Formula & System & Method & Remark & Zn 1s BE shift (initial state only) vs. mean Zn BE of the defect-free film [eV] & Initial-state Zn 1s core-level shift (CLS) from the same atom's binding energy in the pristine structure [eV] \\
\hline
underdense amorphous InGaZnO$_4$ of density 4.75 g/cm³ & Zn atom (bonded to 4 O; 3.60 Å from the defect) at an O vacancy holding one H (charge +1; as H on metal; the missing O was bonded to 1 In, 1 Ga and 1 Zn; nearest metals In at 2.0 Å, Zn at 2.0 Å, Ga at 3.4 Å, In at 3.6 Å and Zn at 4.1 Å) & DFT-r2SCAN & not checked against measurements; a learned potential made the glass; without the cell's charged background, about 0.2 eV higher per unit of positive charge; with the core hole its sign may differ & 0.12 & 0.01 \\